With G0W0@r²SCAN + r²SCAN relaxation energies, we obtain for a substitutional I dopant (I_Ge) in Ge (remark: an unsure finite-size correction; spin-orbit coupling matters here, and is left out; a charge may not be stable; not converged with the cell's size; not checked against measurements) a charge-state transition level (-1/0) referenced to the VBM of 0.80 eV. Calculations on cyclo[CH(SiCl)CHCHCHCH]* ⟶ cyclo[CH(Si)CHCHCHCH]* + Cl* on Mo5Si3(110) with Si termination with RPBE//rev-vdW-DF2 yield a barrier height from the adsorbed reactant to the transition state of 1.04 eV. Calculations on the reaction HCOOH* → HCO* + OH* on Ru(10-15) precovered with 2.4 Me-amd per nm² (1.69 nm² cell, Me-amd: N,N'-dimethylacetamidinate) with RPBE//rev-vdW-DF2 (remark: the reactant is unbound in this method, so this means little) yield a barrier height from the adsorbed reactant to the transition state of 0.71 eV. Calculations on interstitial Ge near the interface of HfO2/SiO2 on Si0.75Ge0.25(001) strained to Si (7.0 Å into the Si0.75Ge0.25 from interface 4, the lower (001) face of Si0.75Ge0.25 against SiO2, bonded to 2 Ge + 4 Si at charge +2, bonded to 3 Si at charge -2) with HSE (remark: one site in one model; shallow levels aren't counted) yield an equilibrium charge state with EF = E_VBM of Si0.75Ge0.25 of 2 e and a stable defect charge state at EF = EC of Si0.75Ge0.25 of -1 e. With r²SCAN molecular dynamics, we obtain for one impact of a neutral 15 eV Ar atom on bare MgO(100) (incident along the normal, aimed at a point 0.1 Å from the highest Mg atom, on a line that passes 0.10 Å from Mg at the top and 0.09 Å from O 2.1 Å below the top, slab at 0 K, depths below the host's highest atom, negative above it) (remark: the total energy wasn't well conserved; one trajectory, not a mean) an increase in potential energy at t = 1.3 fs of -0.03 eV, an increase in potential energy at t = 8.9 fs of -0.05 eV, an increase in potential energy at t = 16.5 fs of -0.01 eV, an increase in potential energy at t = 24.2 fs of 0.83 eV, an increase in potential energy at t = 34.6 fs of 7.39 eV and an increase in potential energy at t = 75.4 fs of 9.27 eV. Calculations on a defect pair of Al-site Be and Al-site Li (Be_Al–Li_Al) in AlN (charge -1, spin 1, about C1 symmetry, nucleus: Al with 4 N at 1.88 to 1.89 Å, 1.89 Å from the atom with the most spin) with HSE (remark: the isotropic part lacks core polarization) yield a principal ²⁷Al hyperfine coupling of smallest magnitude of -13.7 MHz, an aluminum-27 A-tensor principal value ranked second by magnitude of -15.3 MHz and a principal ²⁷Al hyperfine coupling of largest magnitude of -15.7 MHz. With ωB97M-V//ωB97X-D3(BJ), we obtain for the gas-phase ionizing electron–TaF4(NiPr2) collision yielding TaF4 + NiPr2⁺ + 2e (fragment ion rearranged) (remark: not checked against measurements) a 0 K thermochemical threshold energy of 8.37 eV. Calculations on the [Zn(C2H2N3)(C2H3N3)(H2O)4]⁺ cation in water (octahedral, singlet, ligand bound by 2 ring N, protonated at ring N; ligand, in any protonation state: 1,2,4-triazole) with ωB97M-V/SMD//B3LYP-D4 with 12 explicit outer waters yield a combined IAO charge of all outer-sphere H2O molecules of 0.19 e. With HSE06 on r²SCAN geometries, we obtain for a Ga atom (with a share of the trapped electrons; neighbours O at 1.90, 1.98, 2.03 and 2.18 Å; nearest metal Ga at 2.53 Å; 1.55 Å from the defect) at an O vacancy with one H 2.6 Å away (charge -1; as H on metal; the missing O was bonded to 3 Ga; the metals nearest to the vacant site are Ga at 1.4 Å, Ga at 1.6 Å, Ga at 2.2 Å, Ga at 3.4 Å and Zn at 3.4 Å) in amorphous Ga-Zn-O with Ga:Zn = 2:1 (remark: such values missed their lab check; a learned potential made the glass; metals trap two of the electrons) a NQCC C_Q for Ga-71 of -18.6 MHz and a quadrupolar asymmetry of 0.49. With r²SCAN ΔSCF on r²SCAN+rVV10 geometries, we obtain for an F atom (bonded to Ti of the surface; F-surface Ti 1.81 Å) of reacted NF3 (split into NO (with O from the slab, with no bond to the surface) and 3 × F (on Ti)) on clean anatase TiO2(101) surface (areal coverage of 0.86 per square nanometer) (remark: its lab check passed, but had no case like this; other products may be lower) a BE(F 1s) relative to E_vac of the surface prior to adsorption (single-line experimental calibration) of 689.49 eV. Calculations on an O atom (bonded to 1 In and 2 Ga; 3.26 Å from the defect) at interstitial H (charge -1; as a hydroxyl; nearest metals Ga at 2.6 Å, In at 2.7 Å, Ga at 2.8 Å, Ga at 2.9 Å and Ga at 3.2 Å) in amorphous In-Ga-O with In:Ga = 1:5 with HSE06 on r²SCAN geometries (remark: such values missed their lab check; a learned potential made the glass; metals trap two of the electrons, and in HSE06 such forms are almost never as stable as charge +1; includes a lasting rearrangement of the glass) yield a C_Q(¹⁷O) of 3.56 MHz. Calculations on an O atom (bonded to 2 In and 1 Ga; 2.77 Å from the defect) (the lower in coupling of 2 such) at an O vacancy (charge +2; the missing O was bonded to 2 In and 1 Ga; nearest metals Ga at 2.1 Å, In at 2.4 Å, In at 2.4 Å, In at 3.5 Å and Ga at 3.7 Å) in amorphous InGaZnO_x (In/Ga/Zn molar ratio 3/2/1) with r²SCAN (remark: such values missed their lab check; a learned potential made the glass) yield a C_Q(¹⁷O) of 3.67 MHz and a quadrupolar asymmetry of 0.34. Calculations on Co(CF3)(CO)3⁻(g) → Co(CF3)(CO)2⁻(g) + CO(g) with ωB97M-V//ωB97X-D3(BJ) (remark: not checked against measurements; the double hybrid and the other functionals disagree) yield a dissociation energy at 0 K of 1.17 eV. Calculations on an O vacancy with added NH near the interface of amorphous Al2O3 on β-Ga2O3(-201) (d_int = 1.1 Å (in a-Al2O3, from interface #1)) with HISS (remark: one site in one model; a lower structure may be missing; the passivant doesn't stay bonded at the defect; its depth differs with its charge; not checked against measurements) yield a dissociation energy into the defect plus a free NH radical (positive if bound), charge +2 conserved of 2.77 eV. With CCSD(T)//ωB97X-D3(BJ), we obtain for the gas-phase dissociative ionization e⁻ + NiCpF → NiCp⁺ + F + 2 e⁻ (remark: not checked against measurements) a 0 K thermochemical threshold energy of 12.17 eV. Calculations on the reaction Zn-O + NH3 → Zn-NH2 + H-O of one molecule with one Zn-O bond in vitreous ZnSnO3 (for a single typical 2.09 Å bond, target Zn 4-fold coordinated by O, leaving O attached to 2 Sn and 1 Zn at 95° and 140° to the bond) with r²SCAN+rVV10 (remark: barely checked against measurements; a learned potential made the glass; other bonds change too; probably about 0.2 eV too low, to judge by coupled cluster on molecules; the search is unsure in glasses with a metal) yield a reaction barrier measured from the free molecule and the empty glass of 1.88 eV and an energy barrier relative to the most stable pre-reaction complex at the bond of 0.61 eV. Calculations on a defect pair of Hf-site Ti and H in an interstitial position (Ti_Hf–H_i) in monoclinic HfO2 (overall spin moment 0 μB when the defect charge is +1, 1 μB when it is 0, metastable arrangement when it is +1) with HSE (remark: such energies were too low in their lab check) yield a classical (Franck-Condon) emission energy for radiative electron capture at charge +1 of 1.37 eV and a Franck-Condon photoionization energy for electron release from charge 0 of 3.45 eV. Calculations on the etch step *ZnF + *O + HF(g) + H2O(g) → *ZnF-F + *O-H + H2O(g), where F is shared with Zn and Zn (HF splitting its H-F bond over ZnF and O, with H2O as the proton's relay) on fluorinated w-ZnO(0001) bearing 5.6 bridging F per nm² (before the step, one O at the site has bonded Zn neighbors at 1.94, 2.01, 2.04 and 2.05 Å, simulation cell area 1.08 nm²) with rev-vdW-DF2//r²SCAN+rVV10 (remark: not checked against measurements; the polar slab has an unscreened field) yield an E_coads (both molecules before reaction, negative when bound) of -1.94 eV, a reaction energy from separated reactants to separated products of -0.68 eV, a ΔE (separated reactants → adsorbed products) of -1.47 eV and a desorption energy of the gas-phase product of 0.79 eV. Calculations on C-site Fe (Fe_C) in 4H-SiC (4H stacking, cubic-like k site of C, charge +1, 1 unpaired electron, Fe relaxed away from the site like an interstitial beside a vacancy, free-carrier–phonon scattering omitted, averaged over crystal directions) with r²SCAN + T-matrix and Boltzmann transport (remark: this method missed its lab check on dopants that give free carriers; the defect's scattering is probably a little low; leaves out scattering by the defect's spin or reorientation; may not be converged in the phonon mesh) yield a lattice thermal conductivity (LTC) with 1 × 10^17 defects/cm^3 at T = 300 K of 425 W m-1 K-1, a phonon heat conductivity for 1 × 10¹⁸ defects per cubic centimetre at 300 K of 398 W m-1 K-1, a κL at 300 K with 1 × 10¹⁹ defects/cm³ of 293 W m-1 K-1 and a κL at 300 K with 1 × 10²⁰ defects/cm³ of 146 W m-1 K-1. Calculations on B on Si's site next to B on Si's site in Si2N2O [Cmc21] (in its lowest form at each charge) with r²SCAN (remark: the pair may not be bound; not checked against measurements) yield a charge-state transition level (-2/-1) referenced to the VBM of 1.93 eV, a pressure dependence of the (-1/-2) level above EV, d(ET − EV)/dP of 25 meV/GPa and a pressure coefficient of the energy separation from the (-1/-2) level up to the CBM of 42 meV/GPa. With r²SCAN+rVV10, we obtain for a vacuum-separated Hf0.5Zr0.5O2 (010) slab containing 6 cation planes and constructed from the non-centrosymmetric orthorhombic structure (space group Pca2_1) (polarization along c, Hf and Zr in alternating planes, 2×1 cell, clean surfaces, 2 Gd substituting for Hf and 1 O vacancy per 53 Å² cell, dopants in the central layers) (remark: not checked against measurements; the doped film is only metastable; includes a rearrangement of a face) a solution energy relative to bixbyite Gd2O3 and monoclinic HfO2 of -0.174 eV per Gd and a magnitude of the change in the vacuum-level step ΔE_vac due to doping of 0.10 eV. With r²SCAN with a full core hole, we obtain for an O atom (neighbours Ga at 1.95 Å (which has 5 O), Ga at 2.10 Å (5 O), In at 2.14 Å (5 O), In at 2.17 Å (6 O); 2.45 Å from the defect) at an O vacancy (charge 0; the missing O was bonded to 1 In, 2 Ga and 1 Zn; nearest metals Ga at 1.5 Å, Zn at 1.7 Å, Ga at 2.3 Å, In at 2.3 Å and Ga at 3.5 Å) in amorphous InGaZnO_x (In/Ga/Zn molar ratio 1/4/1) (remark: such values missed their lab check; a learned potential made the glass) an O K-edge XAS onset shift vs. the same atom in the defect-free structure of -0.09 eV and an O K-edge XAS centroid shift vs. the same atom in the defect-free structure of -0.13 eV. Calculations on tetragonal P42/nmc ZrO2 in which N replaces 3.12% and Cl replaces 3.12% of the anions (unstrained Zr32O60N2Cl2 supercell) with r²SCAN+rVV10 (remark: the tetragonal cell is distorted, and is tetragonal only on average) yield a theoretical density of 5.939 g/cc and an effective polar-mode frequency of 141 cm-1. Calculations on the aqueous equilibrium [As(C6H4O2)(OH)] ⇌ [AsO(C6H4O2)]⁻ + H⁺ (ligand, in any protonation state: catecholate) with PBE0-D3(BJ)/SMD//B3LYP-D4 with 12 explicit outer waters (remark: the same calculation in ωB97M-V/SMD missed its lab check; the method's mean absolute error on like measurements is 2.2 log units) yield an ionisation constant pKa at 25 °C of 4.7. Calculations on an In atom (neighbours O at 2.03, 2.07, 2.15, 2.22 and 2.37 Å; nearest metal In at 3.24 Å; 2.33 Å from the defect) at an O vacancy (charge +2; the missing O was bonded to 3 In; nearest metals In at 2.3 Å, In at 2.7 Å, In at 2.8 Å, Zn at 2.9 Å and Zn at 3.0 Å) in amorphous In-Zn-O with In:Zn = 2:1 with r²SCAN (remark: such values missed their lab check, which had only other elements; a learned potential made the glass; includes a lasting rearrangement of the glass) yield a C_Q(¹¹⁵In) of -361 MHz and a quadrupolar asymmetry of 0.16. With DD-PBE0 on HSE06 geometries, we obtain for Al on Ge's site next to P on Ge's site in alpha-quartz GeO2 [P3121] (charge +1, spin 1/2, about C1 symmetry, nucleus: Ge with 4 O at 1.73 to 1.75 Å, 3.99 Å from the atom with the most spin) (remark: HSE06, which gave the structure, may spread the hole too far) a CQ(⁷³Ge) of 14.5 MHz and a net unpaired spin inside the atomic Voronoi polyhedron of -0.001 electrons. Calculations on diffusion of Ti along the Σ11 (113)[1-10] symmetric tilt GB in fcc Al with r²SCAN (remark: this method missed its lab check; may depend on the cell's width) yield a change in diffusion activation energy from bulk to boundary (direction of lowest activation energy) of -0.59 eV and a Qgb,min − Q_bulk + E_seg of -0.68 eV. Calculations on the ligand transfer F* + Htfac → tfac* + HF (tfac = trifluoroacetylacetonate), which hands tfac to a top Si atom (originally bonded to 3 O and 1 F) on α-cristobalite SiO2(101) with 4.9 F atoms per nm² (periodic surface cell, 1.63 nm² in area) with RPBE//r²SCAN+rVV10 (remark: r2SCAN+rVV10 missed its lab check on barriers) yield an activation energy from the adsorbed state of 1.60 eV, an apparent activation barrier relative to the separated reactants of 1.87 eV and a reverse activation energy from the adsorbed products of 0.06 eV. With r²SCAN+rVV10, we obtain for a single Al atom adsorbed on Cu(100) at a biaxial strain of −3% a d_min(adatom–Cu) at the lowest-energy adsorption site of 2.42 Å, a height above the topmost atom of the clean surface at the most stable adsorption site of 1.69 Å, a q_Bader at the most stable adsorption site of 1.00 e and a magnitude of the adatom's Hirshfeld magnetic moment (spin only) at the lowest-energy site of 0.00 Bohr magnetons. Calculations on the ligand transfer Cl* + Hacnac → acnac* + HCl (acnac = 4-iminopent-2-en-2-olate), which hands acnac to a top Mg atom (originally bonded to 5 Cl) on MgCl2 surface with (10-14) orientation (periodic surface cell, 1.56 nm² in area) with r²SCAN+rVV10 (remark: this method missed its lab check on barriers) yield an activation energy from the adsorbed state of 1.73 eV, an apparent activation barrier relative to the separated reactants of 0.18 eV and a reverse activation energy from the adsorbed products of 0.12 eV. With r²SCAN-D4//ωB97X-D3(BJ), we obtain for the protolytic elimination of HCl from Mo(OH)2Cl2 + H2O to form Mo(OH)3Cl in the gas phase (remark: the same calculation in ωB97M-V missed its lab check on activation energies; the saddle lies below the separated products) a ΔH‡ (298 K, triplet path, vs. separated reactants) of -20.2 kJ/mol. With HISS, we obtain for an As vacancy near the interface of pseudomorphic Al0.25Ga0.75As on GaAs(001) (6.4 Å into the GaAs from interface 1, at a site bonded to 4 Ga) (remark: one site in one model; the defect moves or rebonds away from this site; not converged with the cell's size; the same calculation in HSE06 missed its lab check) an effective correlation energy U (negative for negative-U behavior), charge state -1 of 0.34 eV and an effective correlation energy U (negative for negative-U behavior), charge state -2 of -0.45 eV.